Calculated properties

formula; symmetry; functional; remark; enthalpy of mixing ΔH_mix from the Pmmm end members Ru₂NiCuAl₄ and W₂NiCuAl₄ [meV per atom]
Ru3WNi2Cu2Al8; Fmmm; PET-OMat-S (machine-learned potential); doubtful: the cell and its end members may not have kept one structure; 67.51
orthorhombic Al₈Cu₂Ni₂RuW₃; Fmmm; PET-OMat-S (machine-learned potential); doubtful: the cell and its end members may not have kept one structure; 53.60